bare RuAl(110), surface Ru atom (bonded to 6 Al and 4 Ru, and to C and Si of the adsorbate; 0.2 Å above the adsorbate-free surface's top heavy atom) beside reacted SiHMe3 (split into C2H6Si (on Ru), H (on Ru) and CH3 (on Ru)), coverage 1.00 per nm² by r2SCAN+rVV10 (remark: other products may be lower) -> shortest Ru–Al bond length 2.60 Å, distance from Ru to its farthest bonded Al neighbor 2.79 Å, length of the shortest ruthenium–ruthenium bond 2.82 Å, longest Ru–Ru bond 3.15 Å, interatomic distance of the Ru-C bond (substrate to adsorbate) 2.20 Å, interatomic distance of the Ru-Si bond (substrate to adsorbate) 2.43 Å